Simulation summary

At the r2SCAN meta-GGA level, C₃N₄ (P6₃/m) shows a volume per atom of 6.1 A^3/atom.
According to HSE06 hybrid DFT, MgZn₃S₄ (magnesium zinc sulfide) (P4̄3m) has a volume per atom of 20.6 A^3/atom.
According to r2SCAN meta-GGA, the (100) facet of Mn₆Ni₁₆P₇ (manganese nickel phosphide) (Fm3̄m) has an E_vac − EF of 5.07 eV.
At the r2SCAN meta-GGA level, the (011) facet of Ti₂Ta₃W intermetallic (P1̄) shows a specific surface energy of 2.60 J/m^2.